{"compound": "NiAs-type BiRh", "space_group": "P63/mmc", "method": "PBE", "DOS near E_F (about ±0.2 eV) [states/eV per atom]": 0.659, "Fermi-surface average of v_F [10⁵ m/s]": 5.978, "Drude ħω_p (rms average over x, y and z) [eV]": 6.065, "unscreened plasma energy in the basal plane [eV]": 6.373, "c-axis Drude plasma frequency [eV]": 5.396, "direction-averaged ρλ [10⁻¹⁶ Ω m²]": 9.193}
{"compound": "PbSiGe2", "space_group": "Pmm2", "system": "+2.25% shear, axes [100] and [001]", "method": "PBE", "DOS near E_F (about ±0.2 eV) [states/eV per atom]": 0.073}